compound & symmetry & case & theory & remark & result \\
\hline
orthorhombic U₂TlSe₆ & Immm & - & PBEsol+SOC & - & DOS within ~0.2 eV of E_F 1.252 states/eV per atom; highest spin magnetic moment among all atomic sites 1.389 μB; largest absolute orbital contribution to an atom's magnetic moment 1.804 μB \\
monoclinic C₁₂F₈N₄S₂ & C2/m & - & HISS+SOC & - & theoretical electronic band gap 1.29 eV \\
tetragonal HfZrTi₂Mn₂Ru₂ & P4̄m2 & - & WC & doubtful & spin polarisation near the Fermi level -27.89 % \\
trigonal Zr₂O & P3̄m1 & cell parameters taken from Ti₂O & r2SCAN+rVV10 & - & DOS within ~0.2 eV of E_F 0.438 states/eV per atom; average band velocity magnitude at E_F 4.261 10⁵ m/s \\
orthorhombic Cd₃MgS₂Te₂ & Pmm2 & (100) plane strained biaxially by -1.6% & r²SCAN & - & a-axis length 4.331 Å; unit-cell parameter b 4.487 Å; unit-cell edge length c 11.90 Å; ρ_calc 4.888 g cm⁻³; ⟨d_NN⟩ 2.621 Å; shortest Mg–neighbor distance in the first coordination shell 2.473 Å \\
Sr2SnI6 & R-3m & - & r2SCAN+D3(BJ) & - & formation energy -1.72 eV/atom \\
monoclinic Rb₂SrSn₂S₄ & C2/m & biaxially strained by +2% in the (001) plane, cell otherwise fixed & r²SCAN & doubtful & directionally averaged hole effective mass (harmonic mean) 0.625 m_e \\
trigonal Ca₂Ni₃CuSiGe & P3m1 & - & AM05 & - & volume 17.1 Å3/atom \\
tetragonal Ba₂UCuO₆ & I4/mmm & - & r2SCAN+SOC & - & magnetic moment per atom 0.10 μ_B/atom \\
tetragonal LaBi₂ & P4/nmm & - & PBEsol & - & ρ_calc 9.693 g cm⁻³; ⟨d_NN⟩ 3.274 Å; a-axis length 4.651 Å; unit-cell edge length c 8.818 Å; shortest interatomic distance involving Bi 3.266 Å \\
rhombohedral Na₃ScCl₆ & R3 & - & PBEsol+SOC & doubtful & m_e* 5.64 m_e \\
Mn5Si2Al & I4/mmm & - & rVV10 & - & magnetic moment per atom 0.69 μ_B/atom \\
tetragonal Li₂MgCdSb₂ & P4̄m2 & cell parameters taken from Li₂MgCdBi₂ & r²SCAN & - & m_e* 0.11 m_e \\
rhombohedral GdAgS₂ & R3̄m & - & MACE-MPA-0 (machine-learned potential) & - & formation energy -1.29 eV/atom \\
PbB2S4 & I422 & - & r²SCAN & - & VRH shear modulus G 28.56 GPa; E_Hill 72.52 GPa; C11 77.64 GPa; C12 35.40 GPa; C13 23.81 GPa \\
rhombohedral ScCuF₆ & R3̄m & - & r2SCAN0 & - & magnetic moment per atom 0.25 μ_B/atom \\
tetragonal CsSrBi & P4/nmm & under 2 GPa & PBEsol & - & directionally averaged hole effective mass (harmonic mean) 0.694 m_e; median photon energy of the optical transitions 3.176 eV \\
tetragonal Sn₂SSe & P4̄m2 & - & RPA@r2SCAN & - & formation energy -0.10 eV/atom \\
monoclinic MgBe₃Ge₄P₈ & C2 & (001) plane strained biaxially by -2.25% & r²SCAN & doubtful & m_e* 0.35 m_e \\
rhombohedral trizinc dinitride (Zn₃N₂) & R3̄c & - & N12 & - & DOS within ~0.2 eV of E_F 0.038 states/eV per atom; VRH shear modulus G 51.56 GPa; E_Hill 138.7 GPa; C11 263.2 GPa; C12 122.9 GPa; C13 104.9 GPa \\
CaCuZnGe2 & I-4m2 & - & PET-OMat-S (machine-learned potential) & - & K_0 69 GPa \\
FeC6Ge2N6 & P-3 & - & SOGGA11 & - & directionally averaged hole effective mass (harmonic mean) 4.352 m_e \\
rhombohedral Ta₃Ru₃Ga₂ & R3m & - & PET-MAD-S 1.6 (machine-learned potential) & - & C44 69.31 GPa; isotropic Poisson ratio (VRH) 0.347; polycrystalline longitudinal elastic wave velocity v_l 4.740 km/s; aggregate shear-wave velocity V_S 2.295 km/s; Debye temperature (elastic) 308.2 K \\
hexagonal YNi₂Ga & P6₃/mmc & (0001) plane strained biaxially by -1.5% & r²SCAN & - & strain along the (0001) plane normal 1.311 % \\